First-principles data

Formula & Symmetry & Case & Method & Remark & E − E_ZB [meV per atom] \\
\hline
4H-carborundum & - & initial space group P63mc, form 1 & revTPSS & - & -1.00 \\
rock salt cadmium(II) sulfide & - & - & PBE & - & 139.7 \\
wurtzite gallium(III) arsenide & - & - & LDA & doubtful: it includes the strain energy of another functional's geometry & 12.73 \\
wurtzite boron monophosphide & - & - & PET-OMAD-S (machine-learned potential) & - & 14.22 \\
w-boron monoarsenide & - & - & PBE & - & 9.82 \\
zinc telluride (ZnTe) & P6_422, No. 181 & - & PW91 & doubtful: it includes the strain energy of another functional's geometry & 142.3 \\
wurtzite aluminium phosphide & - & - & rSCAN & - & 5.39 \\
manganese mononitride (MnN) & Fm-3m, No. 225 & - & PET-OMat-S (machine-learned potential) & - & 119.4 \\